Computed values

cubic PbBaO₃ [Pm3̄m, #221]; PET-OMat-S (machine-learned potential); modulus of rigidity (Hill average) 62.13 GPa; Young's modulus (Voigt–Reuss–Hill average) 154.6 GPa; second-order elastic constant C11 201.4 GPa; second-order elastic constant C12 50.27 GPa; second-order elastic constant C44 54.50 GPa; Voigt-Reuss-Hill Poisson ratio ν_VRH 0.244
Cr2MoO9 [Cmmm]; DFT-PBE; E_f -1.46 eV/atom
TiLi₄O₄ [Cmcm, #63]; DFT-PBEsol (remark: doubtful); m_h* (harmonic average over directions) 2.333 m₀
α-quartz GeO₂ [P3₂21, #154], biaxially strained by +1% in the (0001) plane; LAK; E_strained − E_unstrained 0.154 meV/atom; direction-averaged in-plane stress σ_ip (positive for tension) 0.726 GPa